DFT results

With ωB97X-D3(BJ), we obtain for gaseous RhH(chd) (name: (1,3-cyclohexadiene)hydridorhodium) a distance from central Rh to ligand H of 1.597 Å, a minimum Rh–C distance between central atom and ligand of 2.027 Å, a max. central atom-ligand distance d(Rh-C) of 2.308 Å and a H-Rh-chd angle of 132 degrees.
With r2SCAN with semicore states, we obtain for an O atom (bonded to 1 In, 1 Ga and 1 Zn at 1.85 to 2.18 Å) in amorphous In-Ga-Zn oxide (In:Ga:Zn = 2:1:2) (defect-free, quenched sample 2) (remark: such values missed their lab check; a learned potential made the glass; the sign means little, as η is near 1) an electric quadrupole coupling constant C_Q of the O-17 nucleus of 4.06 MHz.
With B2GP-PLYP-D3(BJ)//ωB97X-D3(BJ), we obtain for gaseous TaOCl⁻ (doublet, anion of: chlorooxotantalum) an electronic energy of the S = 3/2 state relative to the S = 1/2 state of 0.42 eV.
Calculations on the etch step *OH + *OH → *O + H2O(g) (H2O forming from OH and a neighbouring OH; once the site has reacted with 2 HBr) on pristine SrO-terminated (001) facet of SrTiO3 in its tetragonal phase (1.21 nm² cell) with rev-vdW-DF2//r2SCAN+rVV10 (remark: not checked against measurements; a higher saddle may lie on the way; the initial surface may have a lower form; the saddle covers only a later part of the step) yield an activation energy barrier of 0.36 eV and an effective activation energy E_a,eff (largest uphill climb from any state to a later one, desorption included) of 1.37 eV.
Calculations on the reaction AsH2C(CH3)3(g) → AsHC(CH3)3* + H* (dissociative adsorption; AsHC(CH3)3 goes to the Ga atom and H to the As atom) at a threefold atom at the trench's edge and the dimer atom that it bears (bare Ga and bare As) on clean GaAs(001) with the β2(2×4) reconstruction (2.55 nm² cell) with RPBE//r2SCAN+rVV10 (remark: r2SCAN+rVV10 missed its lab check on barriers) yield a barrier height referenced to the adsorbed state of 0.92 eV, a TS energy vs. separated reactants of 0.82 eV and a reverse barrier of 0.63 eV.
With scalar-relativistic r2SCAN, we obtain for a pair of neutral Li and Ta atoms in vacuum (lowest electronic state found, positive if the Ta end is positive) a dipole moment μ at an interatomic distance of 0.9 Å of 1.91 D, a dipole moment μ at an interatomic distance of 1 Å of 1.68 D, a dipole moment μ at an interatomic distance of 1.1 Å of 1.33 D, a dipole moment μ at an interatomic distance of 1.2 Å of 0.91 D, a dipole moment μ at an interatomic distance of 1.3 Å of 0.45 D and a dipole moment μ at an interatomic distance of 1.4 Å of -0.01 D.
With DFT (r2SCAN), we obtain for SiGe (F-43m) at a substitutional C doping level of 7.3×10²⁰ cm⁻³ (Si-site dopant fraction x = 3.12%) (ordered alloy, periodic array of neutral dopants, at the undoped r2SCAN lattice, no spin-orbit coupling) (remark: not checked against measurements) a CB velocity ratio (doped/undoped, corrected for zone folding, at the E_F expected for 1 e⁻ per dopant) of 0.90, a fraction of spectral weight remaining in the unfolded conduction band at the one-electron-per-dopant filling level of 74 %, a C character of the conduction band at the Fermi level corresponding to one electron per dopant of 5.0 % and a fraction of the conduction band on the replaced host atom prior to doping, at the filling level for one electron per dopant of 1.5 %.
Calculations on the initial uptake of MoCl5 after the inhibitor CF3COOH (100 Pa; a layer with a one-molecule gap in each cell wherever it stays) on bare W(110) versus amorphous Si3N4 with 4.3 NH2 and 4.3 NH per nm² (precursor at 10 Pa) with transition-state theory on rev-vdW-DF2//r2SCAN+rVV10 (no better than guessing on published processes) (remark: this method missed its lab check on sticking probabilities; first steps on ideal surfaces, not a film's selectivity; one patch of a glass that a learned potential made; the slab has a lower form; this approach missed its lab check on selectivity; uptake on Si3N4 is rough; uptake on W(110) is rough) yield a log10(R_W(110)/R_Si3N4) for uptake at 250 °C of 8.6 and a log10(R_W(110)/R_Si3N4) for uptake at 400 °C of 7.8.
Calculations on GaN (wurtzite), Sc content 41.7% of cation sites ((0001) film at -1% biaxial strain, one quasi-random Ga28Sc20N48 cell) with DFT (r2SCAN) (remark: the same calculation in r2SCAN+rVV10 missed its lab check) yield a high-frequency relative permittivity ε_∞ perpendicular to c of 5.77 and an ε_zz^∞ (z ∥ c) of 5.96.
Calculations on Cl⁺ elimination from InCl2(OSiH3)⁺ in vacuum to yield InCl(OSiH3) with ωB97M-V//ωB97X-D3(BJ) (remark: not checked against measurements; the ion is at best metastable) yield a ΔE_diss(0 K) of 6.66 eV.
Calculations on atomic C coadsorbed with 5.0 preadsorbed CH3C per nm² on Rh(111) (1.01 nm² cell) with rev-vdW-DF2 yield a net adsorbate charge (Bader partitioning of the electron density) of -0.42 e, a work function shift upon adsorption of 0.04 eV and an ω_max of the adsorbate (harmonic) of 563 1/cm.
Calculations on Pt_{i} diffusion in GaN (path: the lowest for long-range travel within one plane, charge 0) with DFT-PBEsol (remark: not checked against measurements) yield an E_mig of 1.08 eV, a migration volume (positive if pressure raises the barrier) of 0.9 Å^3, a biaxial strain sensitivity of the activation energy for migration, (001) plane, tension positive of -44 meV/%, a smallest signed change in migration barrier per unit tensile strain over all orientations, uniaxial stress along [100] of -54 meV/% and an upper limit over orientations of the slope of hopping barrier versus tensile strain, uniaxial loading along [100] of 63 meV/%.
With r2SCAN on r2SCAN+rVV10 geometries, we obtain for intact adsorbed acetone on bare (010) surface of NiSi (space group Pnma, b < a and b < c) (coverage 0.89 per nm²) (remark: the thin slab distorts; the surface is metastable, as it has a lower form) an adsorbate-modified work function of 4.51 eV.
With CCSD(T)//PBE0-D3(BJ), we obtain for the gas-phase reaction MoO2(Me-amd)2 → MoO2(Me-amd) + Me-amd (Me-amd: N,N'-dimethylacetamidinato) (remark: not checked against measurements; the program warned about an electronic state) a bond dissociation energy at 298 K (as an enthalpy) of 310.7 kJ/mol.
Calculations on an In atom (neighbours O at 2.03, 2.11, 2.15, 2.27, 2.44 and 2.52 Å; nearest metal Zn at 3.27 Å; 2.04 Å from the defect) at an O vacancy (charge +2; the missing O was bonded to 3 In and 2 Zn; nearest metals In at 2.0 Å, In at 2.4 Å, Zn at 2.5 Å, Zn at 2.7 Å and In at 2.7 Å) in a-In-Zn-O (cation ratio In:Zn = 1:1) with r2SCAN ΔSCF (remark: not checked against measurements; a learned potential made the glass; without the cell's charged background, about 0.2 eV higher per unit of positive charge) yield a core-electron binding energy shift ΔCEBE of In 3d from the In mean in the defect-free film of 0.28 eV.
With RPBE on r2SCAN+rVV10 geometries, we obtain for isolated Ni atom on free-standing monolayer 1H-MoS2 containing a tilt grain boundary of misorientation angle 21.8° made of 5- and 7-membered rings with S-S homoelemental bonds (remark: not checked against measurements; a trap on the path costs more to leave; leaving the opening costs more) an E_b for penetration through the sheet, from the landing site of 0.48 eV.
With r2SCAN+rVV10, we obtain for an antipolar o-Hf0.5Zr0.5O2 (001) film (Pbca, freestanding, 8 cation layers thick) (indexed on a 10.0 × 5.2 × 5.1 Å cell, Hf and Zr in alternate planes, bare) (remark: this method missed its lab check) a cation interlayer relaxation Δd_1,2 vs. bulk (counted from the surface inward, top and bottom averaged) of -1.6 %, a cation interlayer relaxation Δd_2,3 vs. bulk (counted from the surface inward, top and bottom averaged) of 0.1 %, a cation interlayer relaxation Δd_3,4 vs. bulk (counted from the surface inward, top and bottom averaged) of 0.0 % and a cation interlayer relaxation Δd_4,5 vs. bulk (counted from the surface inward, top and bottom averaged) of 0.0 %.
Calculations on the point defect V_{Ti} in Al2Ti (Cmmm, orthorhombic) (with the a axis shorter than b) with DFT (r2SCAN) (remark: this method missed its lab check on diffusion in compounds; uses lower magnetic states in which it wasn't relaxed) yield an effective defect formation energy in the stoichiometric compound at 300 °C of 1.42 eV.
Calculations on a neutral N vacancy in HfN (Fm-3m) (rich limits set by the pure elements or spontaneous vacancies, ignoring other compounds) with RPBE on r2SCAN geometries (remark: not checked against measurements) yield a formation energy in the Hf-rich limit of 0.00 eV and a formation energy in the N-rich limit of 0.77 eV.
With HSE06 (partly with r2SCAN force constants) + T-matrix and Boltzmann transport, we obtain for the point defect Y_{Zn} in ZnO (charge +1, no free-carrier scattering, 1e20 defects/cm³) (remark: the same calculation in r2SCAN missed its lab check on dopants that give free carriers; the defect's scattering is probably a little low; the longest shear waves are probably too slow) an average rate of phonon scattering by defects at 0.5 THz from bond-stiffness changes alone of 0.27 ns⁻¹ and an average rate of phonon scattering by defects at 1 THz from bond-stiffness changes alone of 3.5 ns⁻¹.
With transition-state theory on r2SCAN+rVV10 (no better than guessing on published processes), we obtain for the initial uptake of MoO2Br2 with no inhibitor on a-MoO3 (4.1 OH/nm², model of Mo native oxide) vs. a-SiO2 (4.1 OH/nm²) (precursor at 10 Pa) (remark: this method missed its lab check on sticking probabilities; first steps on ideal surfaces, not a film's selectivity; one patch of a glass that a learned potential made; the limits are for a further step that takes 1 s or no time; the slab has a lower form; this approach missed its lab check on selectivity; uptake on oxidised Mo is rough) a lower-bound estimate of the decadic logarithm of the uptake-rate ratio of oxidised Mo to SiO2 at 250 °C of -4.0, a lower-bound estimate of the decadic logarithm of the uptake-rate ratio of oxidised Mo to SiO2 at 400 °C of -3.0, a lower-bound estimate of the decadic logarithm of the uptake-rate ratio of oxidised Mo to SiO2 at 550 °C of -2.4, an upper bound on log10(r_ox-Mo/r_SiO2) at 250 °C of 2.8, an upper bound on log10(r_ox-Mo/r_SiO2) at 400 °C of 2.2 and an upper bound on log10(r_ox-Mo/r_SiO2) at 550 °C of 1.9.
Calculations on an O atom (bonded to 4 Zn; 3.21 Å from the defect) at interstitial H (charge +1; as a hydroxyl; nearest metals Zn at 2.1 Å, Zn at 2.4 Å, In at 2.6 Å, In at 2.7 Å and Zn at 2.7 Å) in a-In-Zn-O (cation ratio In:Zn = 1:3) with LAK on r2SCAN geometries (remark: such values missed their lab check; a learned potential made the glass; includes a lasting rearrangement of the glass) yield an electric quadrupole coupling constant C_Q of the O-17 nucleus of 3.85 MHz.
With PBE0-D3(BJ), we obtain for gaseous SiF3 a dipole moment of 1.11 D, an E_HOMO of -7.92 eV, a calculated frontier orbital energy gap of 4.48 eV, a ZPVE of 22.1 kJ/mol, a S⦵(298 K) of 283 J/(mol K) and a wavenumber of the strongest IR-active mode in the harmonic approximation of 954 1/cm.
Calculations on Ti on Hf's site in a stack of monoclinic HfO2(001) between Ti3AlC(001) electrodes (3.0 Å from the electrode's outer plane at interface 1, at a site bonded to 6 O, 7.5×10¹³ per cm²) with hybrid DFT (HSE06) (remark: one site in one model; includes a false magnetism of the electrode; far spins add noise; a hybrid's energy for a metal is a doubtful reference; not checked against measurements) yield a formation energy at the electrode's Fermi level (against hcp Ti and hcp Hf) of 0.44 eV.